{"formula": "Ho3Pt2(11-20) slab", "sg": "R-3", "xc": "r2SCAN meta-GGA", "surface energy [J/m²]": 1.1}
{"formula": "Sr8HgSn7O24", "sg": "P-1", "case": "spin-unpolarized", "xc": "r2SCANh", "density [g/cm³]": 6.60}